Computed values

GaAl2BSb4 in Pm | SevenNet-l3i5 (machine-learned potential) | speed of sound (longitudinal, polycrystalline): 4.087 km s⁻¹ | vt (polycrystal): 2.107 km s⁻¹ | Debye temperature ΘD from the average sound velocity: 235.3 K
MgZnGeSe3S in P1 | PBEsol | speed of sound (longitudinal, polycrystalline): 3.888 km s⁻¹ | vt (polycrystal): 2.185 km s⁻¹ | Debye temperature ΘD from the average sound velocity: 252.5 K
LiMgN in F-43m | PET-OMAD-S (machine-learned potential) | speed of sound (longitudinal, polycrystalline): 9.300 km s⁻¹ | vt (polycrystal): 5.779 km s⁻¹ | Debye temperature ΘD from the average sound velocity: 873.1 K
Nb2Ni2SiGe in Imma | PBEsol | speed of sound (longitudinal, polycrystalline): 6.462 km s⁻¹ | vt (polycrystal): 3.448 km s⁻¹ | Debye temperature ΘD from the average sound velocity: 479.5 K
K3RbLi2Bi2 in Pm | HISS | speed of sound (longitudinal, polycrystalline): 2.643 km s⁻¹ | vt (polycrystal): 1.505 km s⁻¹ | Debye temperature ΘD from the average sound velocity: 147.4 K
Rb3GaH6 in Fm-3m | PET-OMat-S (machine-learned potential) | speed of sound (longitudinal, polycrystalline): 3.426 km s⁻¹ | vt (polycrystal): 1.853 km s⁻¹ | Debye temperature ΘD from the average sound velocity: 235.3 K
RbVCl6 in F-43m | MACE-MPA-0 (machine-learned potential) | speed of sound (longitudinal, polycrystalline): 1.899 km s⁻¹ | vt (polycrystal): 0.972 km s⁻¹ | Debye temperature ΘD from the average sound velocity: 101.8 K
Ni3PtSi8 in Pm-3m | r2SCAN | speed of sound (longitudinal, polycrystalline): 6.122 km s⁻¹ | vt (polycrystal): 2.810 km s⁻¹ | Debye temperature ΘD from the average sound velocity: 393.2 K
InGa2AlSb2As2 in Amm2 | PBEsol | speed of sound (longitudinal, polycrystalline): 4.281 km s⁻¹ | vt (polycrystal): 2.385 km s⁻¹ | Debye temperature ΘD from the average sound velocity: 263.4 K
Zr2Ta5NbO12 in P1 | PBEsol | speed of sound (longitudinal, polycrystalline): 5.300 km s⁻¹ | vt (polycrystal): 2.794 km s⁻¹ | Debye temperature ΘD from the average sound velocity: 387.8 K
Nb2Ga5Pd in C222 | PBEsol | speed of sound (longitudinal, polycrystalline): 5.295 km s⁻¹ | vt (polycrystal): 2.846 km s⁻¹ | Debye temperature ΘD from the average sound velocity: 379.4 K
InAlGaAs2P in Cm | PET-OMAD-S (machine-learned potential) | speed of sound (longitudinal, polycrystalline): 4.851 km s⁻¹ | vt (polycrystal): 2.661 km s⁻¹ | Debye temperature ΘD from the average sound velocity: 307.6 K
InGaAl3As5 in Imm2 | PBEsol | speed of sound (longitudinal, polycrystalline): 5.129 km s⁻¹ | vt (polycrystal): 2.875 km s⁻¹ | Debye temperature ΘD from the average sound velocity: 330.9 K
Nb3V2Zn in Cmmm | PBEsol | speed of sound (longitudinal, polycrystalline): 5.445 km s⁻¹ | vt (polycrystal): 2.348 km s⁻¹ | Debye temperature ΘD from the average sound velocity: 317.7 K
Al3NP2 in Imm2 | vdW-DF2 | speed of sound (longitudinal, polycrystalline): 8.491 km s⁻¹ | vt (polycrystal): 5.070 km s⁻¹ | Debye temperature ΘD from the average sound velocity: 644.5 K
Ti2NiPd2 in Cm | r2SCAN (remark: doubtful: it relaxed to a cell whose proportions differ from the given one's by over 8%) | speed of sound (longitudinal, polycrystalline): 5.196 km s⁻¹ | vt (polycrystal): 2.256 km s⁻¹ | Debye temperature ΘD from the average sound velocity: 311.7 K
Co3AgC in Pm-3m | r2SCAN (remark: doubtful) | speed of sound (longitudinal, polycrystalline): 6.018 km s⁻¹ | vt (polycrystal): 3.277 km s⁻¹ | Debye temperature ΘD from the average sound velocity: 484.8 K
BaSrMg4 in F-43m | PET-OMAD-S (machine-learned potential) | speed of sound (longitudinal, polycrystalline): 3.592 km s⁻¹ | vt (polycrystal): 1.967 km s⁻¹ | Debye temperature ΘD from the average sound velocity: 206.5 K
L12 AgCu3 in Pm-3m | PBEsol | speed of sound (longitudinal, polycrystalline): 4.736 km s⁻¹ | vt (polycrystal): 2.292 km s⁻¹ | Debye temperature ΘD from the average sound velocity: 328.4 K
zinc blende MgSe | LDA | speed of sound (longitudinal, polycrystalline): 4.617 km s⁻¹ | vt (polycrystal): 2.145 km s⁻¹ | Debye temperature ΘD from the average sound velocity: 244.6 K
Co4Pt2Ni2AlSi3 in Fmm2 | PBEsol | speed of sound (longitudinal, polycrystalline): 5.470 km s⁻¹ | vt (polycrystal): 2.561 km s⁻¹ | Debye temperature ΘD from the average sound velocity: 365.2 K
LaCoRh in Imma | PBEsol (remark: not the ground state) | speed of sound (longitudinal, polycrystalline): 4.200 km s⁻¹ | vt (polycrystal): 1.815 km s⁻¹ | Debye temperature ΘD from the average sound velocity: 238.2 K
Co7Au in Fm-3m | MACE-MPA-0 (machine-learned potential) | speed of sound (longitudinal, polycrystalline): 5.475 km s⁻¹ | vt (polycrystal): 3.009 km s⁻¹ | Debye temperature ΘD from the average sound velocity: 437.6 K
ScHf4Ti in Amm2 | PBEsol | speed of sound (longitudinal, polycrystalline): 4.091 km s⁻¹ | vt (polycrystal): 2.311 km s⁻¹ | Debye temperature ΘD from the average sound velocity: 277.7 K